formula & space group & system & functional & remark & γ$_{surf}$ [J/m^2] \\
\hline
NiZn$_{2}$Al$_{6}$ & P-62m & (10-10) facet, 6.0 Å film & LDA & doubtful: it includes the strain energy of another functional's geometry & 1.28 \\
TiMnFeCo & F-43m & (1 1 0) facet, 8.1 Å film & r2SCAN & doubtful & 2.19 \\
In3Ga2AsSb4 & Cm & (010) surface, 8.9 Å film & r²SCAN+rVV10+SOC & doubtful: it includes the strain energy of another functional's geometry & 0.60 \\
BaCaZn$_{2}$Ge$_{2}$ & P-3m1 & (11-20) facet, 6.5 Å film & PBEsol & - & 0.98 \\
SrPdSb & P-6m2 & (11-20) facet, 6.8 Å film & r²SCAN+D3(BJ)-ATM+SOC & doubtful: it includes the strain energy of another functional's geometry & 1.09 \\
BeZnTe$_{2}$ & Pmc2$_{1}$ & (0 1 0) facet, 7.1 Å film & r²SCAN+rVV10 & - & 0.46 \\
NbPdZn$_{2}$ & P4/mmm & (1 1 0) facet, 8.1 Å film & r2SCAN & - & 1.72 \\
BaPdIn & C2/m & (0 1 0) facet, 7.1 Å film & PET-OMat-S (machine-learned potential) & - & 0.62 \\
Ca$_{3}$Ag$_{3}$As$_{2}$Sb & P-62m & (10-10) facet, 12.5 Å film & PET-OMat-S (machine-learned potential) & - & 0.80 \\
V$_{8}$Mo & I4/mmm & (1 0 1) facet, 11.3 Å film & PET-MAD-S 1.6 (machine-learned potential) & - & 2.91 \\
CrCo5Ga4 & P4/mmm & (101) surface, 8.3 Å film & optPBE-vdW & doubtful: it includes the strain energy of another functional's geometry & 2.31 \\
AgAl$_{3}$ & Pmmn & (0 1 0) facet, 8.0 Å film & r2SCAN & - & 1.11 \\
CoSi & Pnma & (1 0 0) facet, 10.6 Å film & MACE-MPA-0 (machine-learned potential) & - & 2.43 \\
YTaIr$_{2}$Sb$_{2}$ & Pmn2$_{1}$ & (0 1 0) facet, 9.0 Å film & SCAN+rVV10 & doubtful: it includes the strain energy of another functional's geometry & 1.60 \\
B2 HfRu & Pm-3m & (110) surface, 4.5 Å film & PBEsol & - & 2.38 \\
Ba$_{2}$GeO$_{2}$S$_{2}$ & P2$_{1}$/m & (0 1 0) facet, 9.2 Å film & MACE-MPA-0+D3(BJ) (machine-learned potential) & - & 0.65 \\
Y$_{2}$MnGa$_{3}$ & P6$_{3}$/mmc & (10-10) facet, 4.8 Å film & MACE-MPA-0 (machine-learned potential) & - & 1.02 \\
BaLa$_{2}$Zn$_{3}$ & P4/mmm & (1 1 0) facet, 8.0 Å film & r2SCAN & - & 0.69 \\
Mg$_{4}$MnSTe$_{4}$ & I-4 & (1 0 0) facet, 9.8 Å film & r2SCAN & doubtful: it includes the strain energy of another functional's geometry & 0.68 \\
NiPo & P63/mmc & (10-10) surface, 14.4 Å film & r2SCAN & - & 0.53 \\
Ga$_{5}$N$_{2}$PAs$_{2}$ & R3m & (11-20) facet, 7.3 Å film & PBEsol & - & 0.35 \\
PtPd$_{4}$Cu$_{4}$ & I4/mmm & (1 0 0) facet, 8.0 Å film & EAM (force field) & - & 1.82 \\
HfGa2-type TiAl$_{2}$ & - & (0 0 1) facet, 18.1 Å film & PBEsol & - & 1.76 \\
Fr2Te3 & Cmc21 & (110) surface, 13.9 Å film & PBEsol & - & 0.16 \\